{"compound": "Ag₉ZnIn₂", "space_group": "P4/mmm", "method": "DFT-r2SCAN", "electronic DOS at the Fermi energy [per eV per atom]": 0.25}
{"compound": "RhTi₅S₁₀", "space_group": "P1̄", "method": "DFT-r2SCAN", "electronic DOS at the Fermi energy [per eV per atom]": 0.32}
{"compound": "Fe₂Pt₆Au", "space_group": "C2/m", "method": "DFT-r2SCAN", "electronic DOS at the Fermi energy [per eV per atom]": 0.68}
{"compound": "Sr₄Ir₃C₅", "space_group": "C2/m", "method": "DFT-r2SCAN", "electronic DOS at the Fermi energy [per eV per atom]": 0.38}
{"compound": "CuZnSb", "space_group": "F4̄3m", "method": "DFT-r2SCAN", "electronic DOS at the Fermi energy [per eV per atom]": 0.25}
{"compound": "CaPdZn", "space_group": "C2/m", "method": "DFT-r2SCAN", "electronic DOS at the Fermi energy [per eV per atom]": 0.40}
{"compound": "CaZrNi₂As₂", "space_group": "P6₃/mmc", "method": "DFT-r2SCAN", "electronic DOS at the Fermi energy [per eV per atom]": 0.36}
{"compound": "Zr₆PdN", "space_group": "P1̄", "method": "DFT-r2SCAN", "electronic DOS at the Fermi energy [per eV per atom]": 0.86}
{"compound": "AgCo₅Se₈", "space_group": "Cm", "method": "DFT-r2SCAN", "electronic DOS at the Fermi energy [per eV per atom]": 0.22}
{"compound": "LaAg₂Bi₂", "space_group": "Cmcm", "method": "r2SCAN+rVV10", "electronic DOS at the Fermi energy [per eV per atom]": 0.26}
{"compound": "Co₃Al₉Si", "space_group": "P6₃/mmc", "method": "DFT-r2SCAN", "electronic DOS at the Fermi energy [per eV per atom]": 0.24}
{"compound": "CaFe4Al8", "space_group": "I4/mmm", "method": "DFT-r2SCAN", "electronic DOS at the Fermi energy [per eV per atom]": 0.45}
{"compound": "Ag₄SF₄", "space_group": "C2/m", "method": "DFT-r2SCAN", "electronic DOS at the Fermi energy [per eV per atom]": 0.44}
{"compound": "Ag₃MnPd₃O₈", "space_group": "C2/m", "method": "DFT-r2SCAN", "electronic DOS at the Fermi energy [per eV per atom]": 0.019}
{"compound": "Y₃ZnN", "space_group": "Pm3̄m", "method": "DFT-r2SCAN", "electronic DOS at the Fermi energy [per eV per atom]": 0.47}
{"compound": "Cr₄RhPd", "space_group": "F4̄3m", "method": "DFT-r2SCAN", "electronic DOS at the Fermi energy [per eV per atom]": 0.81}
{"compound": "TaMnNi", "space_group": "Imma", "method": "DFT-r2SCAN", "electronic DOS at the Fermi energy [per eV per atom]": 1.03}
{"compound": "YMg₆Ag₆", "space_group": "Immm", "method": "DFT-r2SCAN", "electronic DOS at the Fermi energy [per eV per atom]": 0.44}
{"compound": "La₃NiCu₂", "space_group": "Pnma", "method": "DFT-r2SCAN", "electronic DOS at the Fermi energy [per eV per atom]": 0.92}
{"compound": "V₆SiC₄", "space_group": "Cmcm", "method": "DFT-r2SCAN", "electronic DOS at the Fermi energy [per eV per atom]": 0.51}
{"compound": "LaYAgAl", "space_group": "F-43m", "method": "DFT-r2SCAN", "electronic DOS at the Fermi energy [per eV per atom]": 0.82}
{"compound": "Mo3CoB3", "space_group": "Cmcm", "method": "DFT-r2SCAN", "electronic DOS at the Fermi energy [per eV per atom]": 0.46}
{"compound": "Mn3FeN", "space_group": "Cmmm", "method": "DFT-r2SCAN", "electronic DOS at the Fermi energy [per eV per atom]": 0.50}
{"compound": "CoNi₅", "space_group": "P4/mmm", "method": "DFT-r2SCAN", "electronic DOS at the Fermi energy [per eV per atom]": 1.05}
{"compound": "HfMnAu4", "space_group": "P4/mmm", "method": "DFT-r2SCAN", "electronic DOS at the Fermi energy [per eV per atom]": 0.34}
{"compound": "Mn₂PtZn", "space_group": "F4̄3m", "method": "DFT-r2SCAN", "electronic DOS at the Fermi energy [per eV per atom]": 0.57}
{"compound": "MnRh5Pt6", "space_group": "Immm", "method": "DFT-r2SCAN", "electronic DOS at the Fermi energy [per eV per atom]": 1.17}
{"compound": "Sc4MgO", "space_group": "C2/c", "method": "DFT-r2SCAN", "electronic DOS at the Fermi energy [per eV per atom]": 0.88}
{"compound": "ordered LaRh₂In₀.₅Ga₁.₅", "space_group": "P4̄m2", "method": "DFT-r2SCAN", "electronic DOS at the Fermi energy [per eV per atom]": 0.42}
{"compound": "NaLi₂Ru₆O₁₂", "space_group": "P6̄", "method": "DFT-r2SCAN", "electronic DOS at the Fermi energy [per eV per atom]": 0.32}
{"compound": "MgCuSi", "space_group": "Imm2", "method": "DFT-r2SCAN", "electronic DOS at the Fermi energy [per eV per atom]": 0.21}
{"compound": "BaYCo4P4", "space_group": "P4/mmm", "method": "DFT-r2SCAN", "electronic DOS at the Fermi energy [per eV per atom]": 0.45}